| Crystal | Symmetry | Case | Theory | Remark | ΔE_sub [eV] |
|---|---|---|---|---|---|
| hexagonal As₂Ca₃P | P-62m | point defect La_Ca (site 2 of 2), 1 in 18 | DFT-LDA | doubtful: it includes the strain energy of another functional's geometry | -0.30 |
| monoclinic Cl₆LiSbTl₂ | C2/m | point defect Sn_Sb, 1 in 4 | vdW-DF2 | doubtful: it includes the strain energy of another functional's geometry | 0.13 |
| pyrite-type O₂Pb | Pa-3 | point defect Sc_Pb, 1 in 8 | r²SCAN | - | -5.22 |
| orthorhombic Al₅Au₅Sr₂ | Pmmm | point defect Ga_Al (next to 3 Al and 5 Au), 1 in 10 | GGA-PBEsol | - | 0.19 |
| tetragonal Al₆AuBa | P4/mmm | point defect Ga_Al (5-fold site), 1 in 24 | GGA-PBEsol | - | -0.49 |
| monoclinic ordered Sn₀.₂₅Ge₀.₇₅O₂ | C2 | point defect Al_Ge (site 2 of 2), 1 in 6 | r2SCAN+D3(BJ)-ATM | doubtful: it includes the strain energy of another functional's geometry | -0.81 |
| Tl3TaS4 | I-43m | Pb substituting for Tl, 1 in 12 | GGA-PBEsol | - | 1.05 |
| monoclinic Pb₂Se₃Sn | P2/m | point defect I_Se (site 3 of 4), 1 in 12 | GGA-PBEsol | doubtful | 0.43 |